First-principles data

Crystal & Method & Remark & Result \\
\hline
ZrRu2 on diamond(001) & r²SCAN with HSE06 band edges & this method failed its lab check & electron barrier 3.76 eV; hole barrier 1.53 eV \\
tetragonal In(101)/tetragonal SnF$_4$(001) Schottky contact & r²SCAN+rVV10 with HSE06 band edges & this method failed a lab check: a barrier's change between two metals on one substrate & electron barrier 0.04 eV; hole barrier 5.50 eV \\
Zr2Ag on SiGe(110) & r²SCAN with HSE06 band edges & this method failed its lab check & electron barrier 0.74 eV; hole barrier 0.30 eV \\
diamond(100) covered by VSi$_2$ & r²SCAN with HSE06 band edges & this method failed its lab check & electron barrier 3.78 eV; hole barrier 1.52 eV \\
La(001) on Sr-ended SrHfO3(010) (orthorhombic perovskite structure) & r²SCAN+rVV10 with HSE06 band edges & - & electron barrier 0.92 eV \\
cubic LaNi$_2$(110)/orthorhombic Ca$_2$Ge(011) Schottky contact & r²SCAN+rVV10 with HSE06 band edges & this method failed a lab check: a barrier's change between two metals on one substrate & electron barrier 0.64 eV; hole barrier 0.05 eV \\
K(110)/wurtzite-structured GaN(10$\bar{1}$0) stack & r²SCAN+rVV10 with HSE06 band edges & - & electron barrier 0.72 eV \\
ML WSe$_2$/NbN(100) & r²SCAN+rVV10 with HSE06 band edges & this method failed a lab check: a barrier's change between two contacts, against spectra & electron barrier 0.327 eV; hole barrier 1.422 eV \\